Compound & Symmetry & System & Theory & Energy above the competing phase assemblage in the local-density approximation [meV per atom] \\
\hline
Ru15InB24 & P3m1 & compare: mixture & LDA against the same mixture relaxed again & 107 \\
Ta$_3$NaN$_5$ & Cmcm, no. 63 & compare: mixture & LDA against the same mixture relaxed again & 23 \\
InAg$_6$Sr$_2$ & P$\bar{3}$m1, no. 164 & compare: mixture & LDA against the same mixture relaxed again & 41 \\
SnRh$_4$Ti$_4$Sb$_3$ & P$\bar{4}$3m, no. 215 & compare: mixture & LDA against the same mixture relaxed again & 23 \\
Sc$_5$Sb$_2$ & Cmcm, no. 63 & compare: mixture & LDA against the same mixture relaxed again & 17 \\
μ-Co$_6$Ta$_7$ & - & compare: mixture & LDA against the same mixture relaxed again & -159 \\